Simulation summary

## La2 O10 Ti3 Zn1 [I$\bar{4}$m2]
DFT-r2SCAN results
bulk over shear modulus: 2.08
longitudinal sound speed: 6.75 km/s
transverse sound speed: 3.65 km/s
mean sound speed: 4.08 km/s
Debye temperature: 526 K
minimum lattice thermal conductivity: 1.5 W/(m K)

## Ba3 Fe1 S6 U1 [R$\bar{3}$c]
r²SCAN+rVV10 results
electrons per atom (filled shells, Ba 5p): 6.0
band centre from the valence band top (filled shells, Ba 5p): -13.09 eV
electrons per atom (filled shells, Fe 3d): 6.3
band centre from the valence band top (filled shells, Fe 3d): -3.53 eV
electrons per atom (filled shells, U 6d): 2.5
electrons per atom (filled shells, U 5f): 2.9